Calculated properties

Calculations on tetragonal intermetallic TiTaAl$_{6}$ in P4/mmm ((001) in-plane biaxial strain of -0.5%) with PBE yield an atomic volume of 15.8 Å3/atom.
With WC, we obtain for RbCdF3 in Pm-3m (-0.75% biaxial strain in the (110) plane) an atomic volume of 17.1 Å3/atom.